First-principles data

We ran GGA-PBEsol on the (10-10) surface plane of hexagonal Laves phase Fe2Nb (8.1-Å-thick slab) and found that its work function is 4.3 eV.
We ran GGA-PBE on the (010) surface plane of GeSiTi in Fdd2, #43 (6.5-Å-thick slab) and found that its work function is 3.9 eV.
When a (001) film of TiSi2 (about 11 Å thick, with Ni for the outermost Ti) is calculated with GGA-PBE, the work function is 4.4 eV.
We ran GGA-PBE on the (110) surface plane of monoclinic trinickel tetraselenide (10.4-Å-thick slab) and found that its work function is 5.1 eV.
When the (101) surface plane of yttrium bismuth oxide Y2BiO2 in I4/mmm, #139 (7.4-Å-thick slab) is calculated with r²SCAN, the work function is 2.7 eV.
We ran GGA-PBE on a (111) film of Al3Co intermetallic (ca. 11 Å thick, outermost aluminum exchanged for indium) and found that its work function is 3.7 eV.
We ran GGA-PBE on the (110) surface plane of MoNi intermetallic in P4/mmm, #123 (5.5-Å-thick slab) and found that its work function is 3.9 eV.
We ran LDA on the (010) surface plane of hafnium titanium silicide HfTiSi2 in Pmc21, #26 (10.2-Å-thick slab) and found that its work function is 4.2 eV.
When the (010) surface plane of titanium iridium oxide TiIrO4 in Cmmm, #65 (12.9-Å-thick slab) is calculated with RPBE, the work function is 5.8 eV.
We ran GGA-PBE on the (11-20) surface plane of hafnium tungsten nitride HfWN2 in P-6m2, #187 (5.9-Å-thick slab) and found that its work function is 3.0 eV.
We ran TPSS on a P substitutional on Se in a sheet of Sb2SeTe2 (25% P-doped) (remark: doubtful) and found that its work function is 5.0 eV.
We ran GGA-PBE on the (100) surface plane of calcium palladium arsenide CaPd2As2 in I4/mmm, #139 (6.5-Å-thick slab) and found that its work function is 4.1 eV.
When the (10-10) surface of RuCo in P-3m1 (6.9 Å film) is calculated with GGA-PBEsol, the work function is 4.6 eV.
When the (100) surface of BaPtSi3 in I4mm (6.6 Å film) is calculated with GGA-PBEsol, the work function is 3.7 eV.
When the (110) surface plane of iron monoaluminide in Pm-3m, #221 (10.1-Å-thick slab) is calculated with GGA-PBEsol, the work function is 4.7 eV.
When the (100) surface plane of rhodium ditelluride in Pnnm, #58 (8.1-Å-thick slab) is calculated with revPBE, the work function is 4.4 eV.
Measurements on NiSi (Pnma) find a work function of 4.82 eV. We ran PW91 on the (001) surface plane of epsilon-FeSi-type nickel monosilicide (4.5-Å-thick slab) and found that its work function is 4.6 eV.
We ran LDA on a sheet of copper tin oxide CuSnO2 in P4mm, #99 (number of layers: 1) (remark: doubtful) and found that its work function is 5.4 eV.
Measurements on PtSi (Pnma) find a work function of 4.97 eV. We ran GGA-PBE on the (100) surface plane of orthorhombic platinum silicide in Pnma, #62 (8.4-Å-thick slab) and found that its work function is 4.9 eV.
We ran rev-vdW-DF2 on a (11-20) film of ThHg2 (about 7 Å thick, with In for the outermost Hg) and found that its work function is 4.2 eV.
When a (10-10) film of GaAl (about 8 Å thick ({211} on the underlying cubic axes), with In for the outermost Al) is calculated with GGA-PBE, the work function is 3.9 eV.
When the (100) surface plane of strontium palladium germanide SrPd2Ge2 in I4/mmm, #139 (4.4-Å-thick slab) is calculated with r²SCAN, the work function is 3.7 eV.
When the (110) surface plane of FeCoPtNi intermetallic in Pmm2, #25 (6.3-Å-thick slab) is calculated with GGA-PBEsol, the work function is 5.2 eV.
We ran PBE+D3(BJ) on a sheet of InSbSeTe2 in R3m, #160 (N = 3 layers) (remark: doubtful) and found that its work function is 4.2 eV.